Computed values

ωB97M-V/SMD//B3LYP-D4 run on second transition state in the aqueous cleavage of the B-F bond of [B(OH)F2-F]⁻ by OH⁻, 3 further explicit waters, etchant at 1 mol/L, dissociative path; at this point: B-O forms (remark: continuum solvation is poor at so high a charge) finished: IAO-derived charge of the boron center = 0.98 e, net atomic charge of the leaving F from IAO population analysis = -0.72 e, WBI of the forming B–O bond = 0.27